DFT results

* Nb17ReN18 in R3m: PBEsol electronic density of states near the Fermi level (within about 0.4 eV) 0.205 states/eV per atom
* ordered Nb2In0.5Ga0.5C in P-6m2, neutral interstitial niobium, simulation box of 32 atoms: rev-vdW-DF2 electronic density of states near the Fermi level (within about 0.4 eV) 0.414 states/eV per atom
* ordered Zr0.25Ti0.75V2 in P3m1: r2SCAN electronic density of states near the Fermi level (within about 0.4 eV) 1.798 states/eV per atom
* PdAu12Ag3 in P4/mmm, neutral gold vacancy defect (site 4 of 5), simulation box of 32 atoms: PBEsol electronic density of states near the Fermi level (within about 0.4 eV) 0.312 states/eV per atom
* TaNbRu4Rh2 in Pmm2: r2SCAN+SOC electronic density of states near the Fermi level (within about 0.4 eV) 0.909 states/eV per atom
* Ca3Cu6As3Sb2P in P31m: r2SCAN electronic density of states near the Fermi level (within about 0.4 eV) 0.552 states/eV per atom
* VMoSb4 in Cm, niobium substitutional on molybdenum, 1-in-6 replacement: r2SCAN electronic density of states near the Fermi level (within about 0.4 eV) 0.446 states/eV per atom
* BaPtSn3 in I4mm, gallium substitutional on tin (8-fold site), 1-in-15 replacement: r2SCAN+SOC electronic density of states near the Fermi level (within about 0.4 eV) 0.332 states/eV per atom
* Hf2Zr2TaNb3Sn4 in C2: r2SCAN+D3(BJ)-ATM electronic density of states near the Fermi level (within about 0.4 eV) 0.532 states/eV per atom
* Mg3La4Ag in P4/mmm, neutral La vacancy (14-fold site), 32-atom cell: LDA electronic density of states near the Fermi level (within about 0.4 eV) 0.991 states/eV per atom
* CaY3Pt8 in P3m1: vdW-DF-cx electronic density of states near the Fermi level (within about 0.4 eV) 0.616 states/eV per atom
* TiMo2RuN4 in P-3m1, oxygen substitutional on nitrogen (next to 3 Mo and 3 Ti), 1-in-16 replacement: r2SCAN (remark: doubtful: the cells may differ in a second way, such as a distortion that only some of them made, so their differences needn't come from the stated change) electronic density of states near the Fermi level (within about 0.4 eV) 0.577 states/eV per atom
* Ba2Ca7 in P-31m, Hf substituting for Ca (next to 6 Ba and 6 Ca), 14.3% Hf: r2SCAN electronic density of states near the Fermi level (within about 0.4 eV) 1.474 states/eV per atom
* ordered CaIrGa0.5Al0.5 in C2/c, gold substitutional on iridium, 1-in-8 replacement: HSE06 electronic density of states near the Fermi level (within about 0.4 eV) 0.354 states/eV per atom
* Hg2NbF6 in P-31m, neutral fluorine vacancy defect, simulation box of 27 atoms: PBEsol electronic density of states near the Fermi level (within about 0.4 eV) 0.048 states/eV per atom
* Ba2CuO3 in Immm: rVV10 electronic density of states near the Fermi level (within about 0.4 eV) 0.127 states/eV per atom